Simulation summary

Q: What does r²SCAN molecular dynamics give for the recoil ejection of HfCl from the surface of aminated monoclinic HfO2(001), with 3.8 bridging NH2 and 3.8 bridging OH per nm², then modified (added HCl: 1.9 per nm²) (kick along the outward normal to the group HfCl as a whole with ligands that it shared with its neighbours, which has 6 Hf-O and 1 Cl-Hf bonds to the surface and whose Hf lies 3.18 Å below the highest atom, 1.06 nm² cell at 0 K, one trajectory after a recoil of 25.11 eV, the departing fragment being the kicked atoms with any ligands that hung on them, less any that have broken away) (remark: may be off, as the trajectory didn't conserve energy well)?
A: The rise of the departing fragment (at 369.41 fs) is 6.50 Å, the rise of the departing fragment (at 423.79 fs) is 7.01 Å and the rise of the departing fragment (at 479.97 fs) is 7.50 Å.